DFT results

Within r2SCAN meta-GGA, Cu substituting for Ta in 2H-TaSe2 (P63/mmc) (1 in 8) (remark: doubtful: it includes the strain energy of another functional's geometry) is found to have a substitution energy E$_{sub}$ of 3.03 eV.